DFT results

RPBE on rescaled rev-vdW-DF2 geometries gives atomic H on the Si-terminated C54-TiSi2(111) surface (axes a < b < c, 1.5 H atoms/nm², most stable site) (remark: the same calculation in rev-vdW-DF2 missed its lab check on pure metals; the clean surface is partly reconstructed) an E_ad of H with μ_H = ½ E(H2) (gas-phase molecule, E_ad < 0 exothermic) of -0.15 eV.
r2SCAN+rVV10 predicts that AlMe3 adsorbed on Ge(111) with one Cl on each top Ge atom (coverage 0.80 per nm², intact) (remark: not checked against measurements) has an adsorption energy relative to half a TMA dimer in the gas phase of 0.19 eV.
HSE06-D3//r2SCAN+rVV10 gives AlCl3 adsorbed on fluorinated α-Al2O3(0001), with 15.3 bridging F per nm² (coverage 0.73 per nm², intact) (remark: not checked against measurements) an E(adsorbate/surface) − E(surface) − ½E(Al2Cl6) of 0.18 eV.
RPBE-D3//r2SCAN+rVV10 predicts that AlMe2Cl adsorbed on fluorinated monoclinic ZrO2(001), with 7.5 bridging F per nm² (coverage 0.93 per nm², intact) (remark: not checked against measurements) has an adsorption energy relative to ½ [AlMe2Cl]2 of -0.97 eV.
ωB97M-V//r2SCAN+rVV10 gives the reaction GaCl(g) → GaCl* (adsorption of a growth species) on bare GaAs (001) slab with a c(4×4)β surface reconstruction (1.28 nm² cell) (remark: not checked against measurements; includes a rearrangement of the surface) an adsorption energy E_ads (negative if bound) of -1.07 eV.
ωB97M-V//r2SCAN+rVV10 predicts that AlCl3-adsorbed hydroxylated anatase TiO2 (001) surface, 4.7 terminal OH groups/nm² (coverage 0.78 per nm², intact) (remark: not checked against measurements; the real surface's reconstruction is left out) has an E(adsorbate/surface) − E(surface) − ½E(Al2Cl6) of -1.52 eV.
RPBE-D3(0) on r2SCAN+rVV10 geometries predicts that one H2O molecule on free-standing graphene with a divacancy (remark: r2SCAN+rVV10 missed its lab check on the few such cases measured; the molecule can also react with the sheet) has a physisorption energy E_phys (negative if exothermic) of -0.157 eV.
ωB97M-V//r2SCAN+rVV10 gives the reaction GaCH3(g) → GaCH3* (adsorption of a growth species) on H-covered InP(001)-2×2 (one H on each dimer, 1.39 nm² cell) (remark: not checked against measurements) an adsorption energy E_ads (negative if bound) of -0.60 eV.